First-principles data

LAK predicts that Mg3O4Zn [P-6m2] (+0.75% (0001) biaxial strain) has a V/N of 11 Å³ per atom.
EAM (force field) predicts that TiCoNiAl [Pmmm] has a lowest zone-center optical phonon frequency (negative if imaginary) of -64.70 1/cm.
PET-OMAD-S+D3(BJ) (machine-learned potential) gives Sr2SeI2 [P-3m1] a single-crystal elastic constant C44 of 11.34 GPa and a ν_VRH of 0.285.
HISS predicts that NaMgAsO4 [I-4] (at 20 GPa) has a calculated minimum vertical band gap of 7.266 eV.
r2SCAN+D3(BJ) predicts that In3NP2Sc6 [C2/m] has an average DOS within approximately ±0.4 eV of the Fermi level of 0.453 states/eV per atom and a ΔH_mix relative to Sc2InN (R-3m) and Sc2InP (R-3m) of 41.43 meV atom⁻¹.
PET-MAD-S 1.6 (machine-learned potential) gives AsRuV [F-43m] an average lattice thermal conductivity at 300 K of 22.20 W m⁻¹ K⁻¹ and an isotropic average of the lattice thermal conductivity tensor at 300 K in the absence of isotopic disorder of 22.79 W m⁻¹ K⁻¹.
DFT (r2SCAN) predicts that NaLiTa2S4 [P-3m1] has a V/N of 17 Å³ per atom.
SevenNet-l3i5 (machine-learned potential) gives Ba2In2O5 [C2/m] (remark: without LO-TO splitting) a highest Γ-point phonon frequency of 538 1/cm.
hybrid DFT (HSE06) predicts that Gd3Te2Se [P-3m1] (remark: not the ground state) has a formation enthalpy of -1.6 eV atom⁻¹.
HISS+SOC gives SrPbSO6 [P312] a calculated band gap of 4.3 eV.
MACE-MPA-0+D3(BJ) (machine-learned potential) gives TaTe2H [R3m] a shear modulus (VRH average) of 31.68 GPa, an aggregate Young's modulus Y (VRH) of 79.93 GPa, a single-crystal elastic constant C11 of 151.7 GPa, a single-crystal elastic constant C12 of 54.00 GPa, a single-crystal elastic constant C13 of 20.42 GPa and a single-crystal elastic constant C33 of 65.63 GPa.
DFT-PBEsol gives NbNiPd [I4mm] (remark: doubtful: differences from other cells or methods may come from unequal k-meshes, smearings or other settings; without LO-TO splitting) a highest Γ-point phonon frequency of 219 1/cm.